Calculated properties

| Compound | Symmetry | Case | Theory | Result |
|---|---|---|---|---|
| LaCu₃O₄ | Pm3̄n | at 4 GPa | HSEsol+SOC | computed band-gap energy 0.0 eV |
| BaIrCu2 | R-3m | on the lattice of BaNiCu2 | PET-OMat-S (machine-learned potential) | arithmetic mean of the Voigt and Reuss shear moduli 23.73 GPa; polycrystalline Young's modulus (Hill) 64.87 GPa; C11 190.5 GPa; C12 99.04 GPa; C13 30.94 GPa; C33 98.53 GPa |
| Ge₂O₃H₂ | R3̄ | - | rev-vdW-DF2 | atomic volume 14 A^3/atom |
| Ti₃Si₅C₈ | P3m1 | - | r2SCAN meta-GGA | heat of formation -0.3 eV per atom |
| Cr2Co2C | R-3m | - | DFT (PBEsol) | density of states N(E) averaged over approximately EF ± 0.2 eV 1.261 states/eV per atom; DOS spin polarization near EF -16.42 %; largest atomic spin magnetic moment 1.335 μ_B |
| KLaSn₂O₆ | P4/mmm | - | r2SCAN meta-GGA | lattice parameter a 4.055 angstrom; unit-cell edge length c 8.167 angstrom; ρ 6.325 g cm⁻³; average nearest-neighbor distance 2.186 angstrom; shortest center-to-vertex distance in the O coordination polyhedron 2.006 angstrom; longest O–X distance (X = first-shell neighbor) 2.077 angstrom |
| CsScFe₂F₁₀ | Pmma | - | PBE+U | lattice parameter a 7.960 angstrom; cell parameter along the b axis 7.455 angstrom; unit-cell edge length c 6.820 angstrom |
| K2PdH3Cl | Amm2 | - | DD-r²SCANH | photon energy at which the absorption coefficient reaches 10 μm⁻¹ 5.140 eV; optical reflectance for 589 nm light 7.029 %; n(589 nm) 1.722; extinction coefficient at 589 nm 0.000; n(193 nm) 2.029; extinction coefficient at 193 nm 0.668 |